DFT results

| crystal | space group | system | method | remark | result |
|---|---|---|---|---|---|
| In₄CuCa | P2₁/m | neutral In antisite on the Cu site, 24-atom simulation cell | mBEEF | - | D(E) averaged from about 0.4 eV below to about 0.4 eV above E_F 0.313 states/eV per atom |
| Sn₆CuAu₃Ni₂ | P3̄m1 | neutral Au antisite on the Sn site (site 3 of 3), 36-atom simulation cell | SOGGA | - | D(E) averaged from about 0.4 eV below to about 0.4 eV above E_F 0.408 states/eV per atom |
| TaWN | P31m | - | LAK | - | D(E) averaged from about 0.4 eV below to about 0.4 eV above E_F 0.413 states/eV per atom |
| In₂ZnTi | P4/mmm | - | SCAN+rVV10 | - | D(E) averaged from about 0.4 eV below to about 0.4 eV above E_F 0.356 states/eV per atom |
| BaRh2GaAs | I4mm | Bi substituting for As, 1 in 5 | DFT (r2SCAN) | - | D(E) averaged from about 0.4 eV below to about 0.4 eV above E_F 0.345 states/eV per atom |
| Sn₂Ca₇GeN₂ | Cmmm | neutral Sn antisite on the Ca site (site 1 of 4), 24-atom simulation cell | r2SCAN+SOC | - | D(E) averaged from about 0.4 eV below to about 0.4 eV above E_F 0.189 states/eV per atom |
| Co₂MnMo | P4/mmm | - | DFT (r2SCAN) | doubtful | D(E) averaged from about 0.4 eV below to about 0.4 eV above E_F 0.709 states/eV per atom; electron spin polarization in an energy window around E_F 1.55 %; maximum site-projected spin moment 3.271 μB |
| Ti2CuAl | P3m1 | - | r2SCAN+D3(BJ)-ATM | - | D(E) averaged from about 0.4 eV below to about 0.4 eV above E_F 0.859 states/eV per atom |
| Cu₂Ca₂Sr | Cc | - | hybrid DFT (HSE06) | - | D(E) averaged from about 0.4 eV below to about 0.4 eV above E_F 0.540 states/eV per atom |
| AsP3 | R3m | - | r2SCAN+D3(BJ) | - | D(E) averaged from about 0.4 eV below to about 0.4 eV above E_F 0.158 states/eV per atom |
| GaCr₂Se₄ | Fd3̄m | neutral Se antisite on the Ga site, 28-atom simulation cell | hybrid DFT (HSE06) | - | D(E) averaged from about 0.4 eV below to about 0.4 eV above E_F 0.225 states/eV per atom; electron spin polarization in an energy window around E_F 46.94 %; net μ_spin per cell 25.58 μB; maximum site-projected spin moment 3.254 μB |
| Si₆C₅Ge | Pm | C-site P (site 5 of 5), 10% P-doped | DFT (PBEsol) | - | D(E) averaged from about 0.4 eV below to about 0.4 eV above E_F 0.130 states/eV per atom |
| Al₂V₃HfC₂ | P3m1 | neutral vacancy on the vanadium sublattice (site 3 of 3), 32-atom simulation cell | hybrid DFT (HSE06) | - | D(E) averaged from about 0.4 eV below to about 0.4 eV above E_F 0.359 states/eV per atom |
| Ti5ZnGa2 | C2/m | Hg substituting for Zn, 1 in 4 | hybrid DFT (HSE06) | - | D(E) averaged from about 0.4 eV below to about 0.4 eV above E_F 0.649 states/eV per atom |
| Nb3Te2 | I4/mmm | - | r2SCAN+rVV10 | - | D(E) averaged from about 0.4 eV below to about 0.4 eV above E_F 0.517 states/eV per atom |
| Y6PSe3S2 | C2/m | - | rev-vdW-DF2 | - | D(E) averaged from about 0.4 eV below to about 0.4 eV above E_F 0.381 states/eV per atom |
| Zn₄Mg₈Sr | C2/m | neutral vacancy on the Mg sublattice (12-fold site), 26-atom simulation cell | optB88-vdW | - | D(E) averaged from about 0.4 eV below to about 0.4 eV above E_F 0.387 states/eV per atom |
| Rh₅NbMg₄ | P4/mmm | - | HSE12 | - | D(E) averaged from about 0.4 eV below to about 0.4 eV above E_F 0.301 states/eV per atom |
| Mn₂Cr₃V₃ | Pmmm | - | SCAN+rVV10 | - | D(E) averaged from about 0.4 eV below to about 0.4 eV above E_F 0.543 states/eV per atom |
| Ti₆N₂O | P3̄1m | neutral native Ti interstitial, 27-atom simulation cell | DFT (LDA) | - | D(E) averaged from about 0.4 eV below to about 0.4 eV above E_F 0.712 states/eV per atom |
| ordered Sn₀.₂Ge₀.₈ | C2/m | Sn-site In, 1 out of 6 | HISS | - | D(E) averaged from about 0.4 eV below to about 0.4 eV above E_F 0.061 states/eV per atom |
| LiNi2P2 | I4/mmm | - | r2SCAN+SOC | - | D(E) averaged from about 0.4 eV below to about 0.4 eV above E_F 0.491 states/eV per atom |
| Ag₄Mg₂Ba | I4/mmm | Mg-site Cd, 1 out of 8 | DFT (r2SCAN) | - | D(E) averaged from about 0.4 eV below to about 0.4 eV above E_F 0.364 states/eV per atom |
| Al₃Mo₄ | I4/mmm | - | vdW-DF3-opt1 | - | D(E) averaged from about 0.4 eV below to about 0.4 eV above E_F 0.545 states/eV per atom |
| half-Heusler MgCuSb | F-43m | Ag substituting for Mg, 12.5% Ag | DFT (PBEsol) | - | D(E) averaged from about 0.4 eV below to about 0.4 eV above E_F 0.169 states/eV per atom |
| Ni₂Y₂Te | P6̄m2 | neutral native Ni interstitial, 35-atom simulation cell | DFT (r2SCAN) | - | D(E) averaged from about 0.4 eV below to about 0.4 eV above E_F 0.797 states/eV per atom |
| SnZr₄C₂Sb | P6̄m2 | - | r2SCAN+SOC | - | D(E) averaged from about 0.4 eV below to about 0.4 eV above E_F 0.404 states/eV per atom |
| In₄PdSr | P2₁/m | Pd-site Au, 1 out of 4 | DFT (PBEsol) | - | D(E) averaged from about 0.4 eV below to about 0.4 eV above E_F 0.367 states/eV per atom |
| Hf₄ScN₅ | R3̄m | neutral vacancy on the Hf sublattice (site 1 of 2), 30-atom simulation cell | r2SCAN+D3(BJ)-ATM+SOC | - | D(E) averaged from about 0.4 eV below to about 0.4 eV above E_F 0.225 states/eV per atom |
| ScLa₂ | R32 | - | DFT (PBEsol) | - | D(E) averaged from about 0.4 eV below to about 0.4 eV above E_F 1.600 states/eV per atom |
| Bi₂RhCa | P4/nmm | - | HISS | - | D(E) averaged from about 0.4 eV below to about 0.4 eV above E_F 0.471 states/eV per atom |
| Ti₄Hf₃N₇ | R3̄m | - | r2SCAN+SOC | - | D(E) averaged from about 0.4 eV below to about 0.4 eV above E_F 0.360 states/eV per atom |